First-principles data

RPBE on rescaled rev-vdW-DF2 geometries predicts that an interstitial O atom beneath the Ru(0001) surface (least tightly bound of 6 adsorbed O per cell (10.5 per nm²), incorporated at its most favorable site 2.15 to 4.3 Å into the slab, with the others kept on the surface) (remark: the same calculation in rev-vdW-DF2 missed its lab check on pure metals) has an energy relative to the O adatom of 3.35 eV.